First-principles data

crystal, space group, system, method, calculated surface electronic gap [eV]
Sr3Mg2Cu2As4(0001) surface, P-3m1, Mg termination above As, r2SCAN meta-GGA, 0.59
Ba2GeP2(010) surface, P21/c, Ge termination above 2 P, r2SCAN+rVV10, 0.66
MgMoTeO6, P21212, "(001) surface, ending in 2 O over Mo", r2SCAN+rVV10, 3.32
MgCdTe2, P3m1, "(11-20) surface, ending in MgCdTe2 over MgCdTe2", r2SCAN+rVV10, 1.85
manganese fluosilicate(0001) surface, R-3, half a plane of Mn termination above 3 F, r2SCAN+U, 5.58
La3ONSe2, C2/m, "(010) surface, ending in La3ONSe2 over La3ONSe2", r2SCAN meta-GGA, 1.76
thallous tetrafluoroborate(101) surface, Pnma, Tl termination above 2 F, r2SCAN meta-GGA, 6.13
CH5B9Br5Cs(001) surface, P4/nmm, half a plane of Cs termination above Br, r2SCAN+rVV10, 3.76
rutile zinc(II) fluoride(101) surface, P42/mnm, F termination above Zn, r2SCAN meta-GGA, 3.96
MgZn3Se4(001) surface, I-42m, half a plane of Zn termination above 2 Se, r2SCAN meta-GGA, 2.18
Sr5TeSe4(110) surface, I4/m, half a plane of SrTe termination above SrSe, r2SCAN+rVV10, 2.22
CdGa4As4Se, R3m, "(11-20) surface, ending in CdGa4As4Se over CdGa4As4Se", r2SCAN meta-GGA, 0.75